Ga on Hf's site near the interface of amorphous HfO2 on amorphous InGa3Zn2O8, 5.8 Å into the amorphous HfO2 from interface 2, at a site bonded to 7 O
functional: DFT (r2SCAN)
remark: one site in one model; one charge is only metastable; the glass itself may hold the carrier; includes a wider rearrangement of the stack; the same calculation in HSE06 missed its lab check
(0/-1) charge transition level above the VBM of amorphous InGa<sub>3</sub>Zn<sub>2</sub>O<sub>8</sub>: -0.39 eV